{"formula": "monoclinic Ge1 I4 Sr1", "sg": "P2_1/m", "xc": "r²SCAN+rVV10", "volume per atom [Å^3/atom]": 40.2}
{"formula": "monoclinic Bi1 I1 Sr1", "sg": "P2_1/m", "xc": "r²SCAN+rVV10", "volume per atom [Å^3/atom]": 35.3}